Calculated properties

| Compound | Symmetry | Case | Method | Remark | Result |
|---|---|---|---|---|---|
| gas-phase dissociation Sn(iPr)(NMe2)2⁺ → Sn(NMe2)2 + iPr⁺ | - | - | ωB97M-V//ωB97X-D3(BJ) | not checked against measurements | ΔE_diss(0 K) 1.92 eV |
| elementary step Co(CH2CHCH2)* + * → Co(CH2CHCH)* + H* on Co(0001) | - | - | r2SCAN+rVV10//rev-vdW-DF2 | the same calculation in rev-vdW-DF2 missed its lab check | forward barrier Ea,fwd, referenced to the adsorbed reactant 0.66 eV |
| fragmentation of the adsorbed aluminum amidinate Al(Me-amd)(CH3) into Al(Me-amd)* + CH3* on RhAl(110) terminated by a layer of aluminum and rhodium atoms | - | Me-amd: N,N'-dimethylacetamidinate | optB88-vdW//rev-vdW-DF2 | this method puts whole depositions too far uphill | reaction energy relative to isolated adsorbed species, without coadsorbate interactions 0.23 eV |
| IrAl | #221 | nitrogen interstitial defect (N(i)), ground-state site, N source: NH3, by-product: H2 | PBEsol on rescaled r2SCAN geometries | not checked against measurements; the real crystal is probably full of vacancies, unlike this ideal one | solution energy E_sol excluding zero-point energy 4.17 eV; ZPE-corrected solution energy (ZPE from r2SCAN) 3.77 eV |
| tetragonal PbTiO3 | - | copper incorporated on the titanium sublattice (CuTi) | HSE06 | this method missed its lab check on levels | ZPL energy for hole capture by the -3 charge state 2.31 eV; reorganization energy for hole capture by the q = -3 defect 1.23 eV; mean phonon energy Eph for capture of a hole by the -3 charge state 51 meV; lower bound on the electron–phonon coupling strength (Huang–Rhys S) for hole capture at defect charge -3 24.1; classical activation barrier to radiationless hole capture at a centre of charge -3 0.24 eV; luminescence band maximum for radiative capture of a hole by the defect with charge -3 1.08 eV |
| single Au adatom on a free-standing pristine 1H-MoS2 monolayer | - | relaxed adsorption geometry | r2SCAN+rVV10 | this method missed its lab check | atom–sheet distance, measured from the sheet's mid-plane 3.84 angstrom |
| aqueous cleavage of the Si-Si bond of SiH3-SiH3 (a cluster model of silicon) by water (helped by HF) | - | direct reaction in 1 M etchant without forming an adduct, 3 extra explicit solvent waters | PBE0-D3(BJ)/SMD//B3LYP-D4 | this method missed its lab check | reactant-complex free energy at 25 °C, referenced to the free reactants 27.5 kJ mol⁻¹; activation free energy with respect to the isolated reactants at 25 °C (Si–Si scission with Si–O formation and 5 H transfers) 137.6 kJ mol⁻¹; Gibbs free energy of the product complex relative to the separated reactants at 25 °C -29.4 kJ mol⁻¹ |
| reaction TiBr4* + AlI2* → AlBrI2* + TiBr3* on the Al-terminated Al3Ti(110) surface | - | - | RPBE//rev-vdW-DF2 | this method puts whole depositions too far uphill; the program warned about an electronic state | reaction energy relative to isolated adsorbed species, without coadsorbate interactions 0.07 eV |
| gaseous OF | - | name: oxygen monofluoride | ωB97X-D3(BJ) | - | Hirshfeld charge on O -0.01 e; Hirshfeld charge on F 0.01 e; Hirshfeld Nα − Nβ for the O atom 0.83; Hirshfeld Nα − Nβ for the F atom 0.17 |
| the gas-phase ion-pair formation e⁻ + GeCl2(OH2) → GeCl(OH2)⁺ + Cl⁻ + e⁻ | - | - | r2SCAN-D4//ωB97X-D3(BJ) | not checked against measurements | thermochemical threshold Eth(0 K) 7.15 eV |
| amorphous indium gallium zinc oxide with an atomic ratio of In:Ga:Zn = 4:2:3 | - | Ga atom (neighbours O at 1.82, 1.85 and 1.92 Å; H at 1.60 Å; nearest metal Zn at 2.84 Å; 1.6 Å from the defect) at an O vacancy holding one H (charge -1; as H on metal; the missing O was bonded to 1 In, 1 Ga and 2 Zn; nearest metals Ga at 1.7 Å, Zn at 2.1 Å, In at 2.5 Å, Zn at 2.9 Å and Zn at 3.5 Å) | HSE06 on r2SCAN geometries | such values missed their lab check; a learned potential made the glass; it may ionize in a larger cell; metals trap two of the electrons, and in HSE06 such forms are almost never as stable as charge +1 | ⁷¹Ga QCC (C_Q) 23.2 MHz; asymmetry parameter η of the electric field gradient tensor 0.66 |
| an isolated pair of neutral Mn and In atoms | - | lowest electronic state found, classical scattering by the repulsive part of the potential, by centre-of-mass energy | scalar-relativistic r2SCAN | not checked against measurements | momentum transfer cross-section σmt at a collision energy of 100 eV 4.46 Å²; momentum transfer cross-section σmt at a collision energy of 300 eV 2.69 Å²; momentum transfer cross-section σmt at a collision energy of 1000 eV 1.43 Å²; momentum transfer cross-section σmt at a collision energy of 3000 eV 0.761 Å² |